First-principles data

| Crystal | Symmetry | Case | Theory | Remark | Result |
|---|---|---|---|---|---|
| Bi8Se7 | P-3m1 | neutral selenium monovacancy | r2SCAN+rVV10 | - | change in net magnetic moment per vacancy 0.00 μ_B |
| Zn3BeS4 | R3m | Ag on Zn's site | the study of a defect in DD-RSH-CAM (with r2SCAN's lattice and size correction) | - | DD-RSH-CAM donor ionization energy 4.16 eV; defect acceptor level above the VBM (DD-RSH-CAM) 1.08 eV; deepest defect level from the nearest band edge (DD-RSH-CAM) 1.08 eV |
| W3Be2B2(001) slab | Immm | - | the study of adsorption in HSE06+D4 (starting from r2SCAN's structures) | on one of two sides that nearly tie | H adsorption energy (HSE06+D4) -0.69 eV |
| In2SbP | I-42d | - | HSE06 | - | formation energy per atom -0.26 eV/atom |
| CaV2O6 | C2/m | - | r2SCAN | - | volumetric mass density 3.57 g/cc; energy above the convex hull of competing phases 6 meV/atom; cohesive energy 5.96 eV/atom |
| SrBe(AsO4)F | Cc | - | r2SCAN+rVV10 | - | formation energy per atom -2.66 eV/atom |
| Li2PdSb | F-43m | - | r2SCAN+rVV10 | - | volumetric mass density 6.38 g/cc; energy above the convex hull of competing phases -14 meV/atom; cohesive energy 3.30 eV/atom; total density of states (TDOS) at E_F 0.31 per eV per atom |
| Gd3Pd6Al2 | Im-3m | - | r2SCAN | - | net magnetization 2.05 Bohr magnetons per atom |
| Cu2MgSnTe4 | I-42m | - | r2SCAN | - | ε_elec from r2SCAN 11.78 |
| Na3Sr3GaAs4 | P6_3mc | - | r2SCAN+rVV10 | - | flatness of the Wulff polyhedron 1; average surface energy γ_avg of the Wulff particle 0.67 J m⁻² |
| CdHfN2 | P3m1 | neutral nitrogen monovacancy | r2SCAN | - | change in net magnetic moment per vacancy 0.00 μ_B |
| CaMgGeO4 | Pnma | - | r2SCAN+U | - | net magnetization 0.00 Bohr magnetons per atom |